DFT results

Vacancy-trapped oxygen in Al (Fm-3m) (equilibrated vacancies, P_O<sub>2</sub> = 1 bar, provided no compound phase forms) was studied in PBEsol on rescaled r2SCAN geometries (remark: not checked against measurements; beyond the dilute limit, so only a formal value), where its log₁₀ solubility of O (O/host atomic ratio) at 100 °C equals 33.6, its log₁₀ solubility of O (O/host atomic ratio) at 400 °C equals 17.0 and its log₁₀ solubility of O (O/host atomic ratio) at 800 °C equals 9.3.
Within ωB97X-D3(BJ), gaseous RhBr3⁺ (quartet, cation of: rhodium tribromide) (remark: a ground state's spin is unsure; the ion may have a lower form) is found to have a zero-point energy of 0.075 eV.